DFT results

At the r2SCAN level, tetragonal molybdenum tungsten chromium nitride MoWCr2N2 (P4mm) shows a calculated energy band gap of 0.0 eV. At the PBEsol level, GeSi3O8 (P-4) (+1% biaxial strain in the (001) plane) shows a V/N of 15 A^3/atom. According to vdW-DF-C09, tetragonal ordered Cs0.5Rb0.5H (P4/mmm) (remark: without LO-TO splitting) has a highest phonon wavenumber at q = 0 (without LO–TO splitting) of 744 1/cm. At the PBE level, tetragonal barium zirconium lead oxide Ba2ZrPbO6 (P4/mmm) shows a V/N of 16 A^3/atom.